Simulation summary

rubidium calcium zinc fluoride Rb2CaZnF6 (Fm-3m, No. 225)
functional: AM05
mean clamped-ion dielectric constant: 2.305
n_∞ (orientational average): 1.518
linear birefringence (e-ray index minus o-ray index): 0.000

RbIn2IBr2 (I4/mmm, No. 139)
functional: r²SCAN
mean clamped-ion dielectric constant: 4.250
n_∞ (orientational average): 2.062

MgZn3Si4O12 (C2, No. 5)
functional: r²SCAN+D3(BJ)-ATM
mean clamped-ion dielectric constant: 2.498
n_∞ (orientational average): 1.581

potassium thallium indium bromide KTl2InBr4 (P2/m, No. 10), -2.4% isotropic strain within the (100) plane
functional: r²SCAN
mean clamped-ion dielectric constant: 4.265
n_∞ (orientational average): 2.065

Cs2CaI3Cl (Immm, No. 71)
functional: LDA
mean clamped-ion dielectric constant: 3.116
n_∞ (orientational average): 1.765

potassium lithium oxide KLiO (Cmce, No. 64)
functional: N12
mean clamped-ion dielectric constant: 2.964
n_∞ (orientational average): 1.722

Li2AcBSeS3 (Cm, No. 8)
functional: GGA-PBEsol
mean clamped-ion dielectric constant: 6.228
n_∞ (orientational average): 2.495

lithium hafnium oxide Li2HfO3 (C2/m, No. 12)
functional: r²SCAN
mean clamped-ion dielectric constant: 3.580
n_∞ (orientational average): 1.892

magnesium cadmium mercury selenide Mg2CdHgSe4 (Pm, No. 6), (100)-plane biaxial strain: +1.5%, cell clamped out of plane
functional: GGA-PBEsol
remark: doubtful
mean clamped-ion dielectric constant: 6.464
n_∞ (orientational average): 2.542

CsClI6 (R-3m, No. 166)
functional: PBEsol+D3(BJ)
remark: doubtful
mean clamped-ion dielectric constant: 5.122
n_∞ (orientational average): 2.263

AgZn2AlSO3 (Cm, No. 8)
functional: r²SCAN
mean clamped-ion dielectric constant: 4.760
n_∞ (orientational average): 2.182

rubidium bismuth oxide RbBiO2 (C2/c, No. 15)
functional: GGA-PBEsol
mean clamped-ion dielectric constant: 4.090
n_∞ (orientational average): 2.022